## amorphous In-Ga oxide (In:Ga = 1:5), Ga atom (bonded to 5 O; 3.02 Å from the defect) at interstitial H (charge +1; as a hydroxyl; nearest metals Ga at 2.2 Å, Ga at 2.5 Å, In at 2.6 Å, Ga at 2.8 Å and Ga at 3.0 Å)
HSE06 on r2SCAN geometries results
remark: such values missed their lab check; a learned potential made the glass
⁷¹Ga quadrupole coupling C_Q (eQV_zz/h): -14.2 MHz

## adsorbate-free Si(001)-(2x1), band of the symmetric Sn-H stretch of SnH2 bonded to Ge (one mode per cell) at the reacting site after the step SnH4(g) → SnH3* + H* (at neighbouring atoms of two dimers in one row (bare Si and bare Ge)), 2.4 nm² cell
PBEsol results
remark: the product may have lower forms
harmonic vibrational frequency: 1816 1/cm

## F⁻ attack on a Sc(OH)2(H2O)-OSc(OH)2(H2O) cluster representing Sc2O3 with Sc–O bond rupture in aqueous medium, 3 further explicit waters, etchant at 1 mol/L, a path on which the metal first binds the new group
B3LYP-D4/C-PCM results
remark: this method missed its lab check; the metal has fewer neighbors than in many solids, so may react far more easily than its film; the metal may hold too few waters; ωB97M-V's barriers on metals are below measured ones; forms with a further bridge, which can be much lower, were left out
G(top) − G(bottom) at 25 °C for the two points that set the ωB97M-V barrier: 35.6 kJ mol⁻¹

## zinc-blende GaAs (space group F-43m), Se on As's site next to a vacancy of As, net spin 1 μB at charge +1 and 0 μB at charge 0
HSE06 results
remark: one charge is never the lowest (negative U); one vibration describes it poorly; such barriers missed their lab check, and real ones can be far lower
ΔEb for hole capture, q = 0 (classical, from potential energy curves along the configuration coordinate): 0.02 eV

## cubic HfN (hafnium nitride) (space group Fm-3m, cubic), unsupported 0.39-nm-thick nanosheet with (111) faces, made, 3 atomic layers, both faces Hf-terminated
r2SCAN results
remark: magnetic here, unlike the bulk, perhaps spuriously
relaxed interlayer spacing d_1,2 (layers numbered from the top): 1.244 Å
relaxed interlayer spacing d_2,3 (layers numbered from the top): 1.244 Å

## SiO2/Si0.5Ge0.5(001) stack with the Si0.5Ge0.5 coherently strained to silicon, Ge atom (bonded to 2 Si at 2.36 to 2.37 Å and 2 Ge at 2.39 to 2.42 Å; 2.7 Å from the defect's centre; 7.8 Å into the Si0.5Ge0.5 from the interface) at interstitial H (charge -1; 7.9 Å into the Si0.5Ge0.5 from the interface) in a stack
PBEsol ΔSCF on HSE06 geometries results
remark: atoms' shifts narrowly missed their lab check; one small model of the interface; the alloy is an ordered stand-in
Ge 2p core-level shift relative to the mean binding energy inside defect-free Si0.5Ge0.5: -0.43 eV
initial-state part of ΔEB(Ge 2p) w.r.t. the mean EB of interior sites in Si0.5Ge0.5 with the defect absent: -0.39 eV
Ge 2p CLS, final-state term (zero at the mean line inside defect-free Si0.5Ge0.5): -0.04 eV

## bare a-InGaZnO4, reaction SiCl4 → SiCl3* + Cl* (dissociative adsorption), 1.16 nm² cell
r2SCAN+rVV10 results
remark: one patch of a glass that a learned potential made
ΔE_ZPE for the forward barrier from the adsorbed state: -0.01 eV
zero-point energy of the transition state relative to that of the isolated reactants: 0.01 eV
ZPE correction to E_ads (before reaction): 0.02 eV
zero-point correction to the overall reaction energy from separated reactants to product: 0.04 eV

## fluorinated β-Ga2O3 (010) surface with an F coverage of 11.6 nm⁻², ligand transfer F* + Si(CH3)3(NMe2) → NMe2* + SiF(CH3)3, which hands NMe2 to a top Ga atom (originally bonded to 3 F and 2 O), 1.37 nm² cell
rev-vdW-DF2//r2SCAN+rVV10 results
remark: r2SCAN+rVV10 missed its lab check on barriers; the surface is metastable, as it has a lower form
forward activation barrier starting from the adsorbed reactant: 1.03 eV
transition-state energy relative to the separated reactants: -0.52 eV
ETS − E_products(ads): 0.43 eV